Formula	Space group	Case	Theory	Theoretical band gap [eV]	observed
La4BiSb	I4mm	-	r2SCAN	0.0	-
rhombohedral Ag (silver)	R-3m, rhombohedral	(0001)-oriented surface, 14.2 Å film	r2SCAN	0.0	bulk Ag (Fm-3m): band gap = 0 eV (a metal, no gap)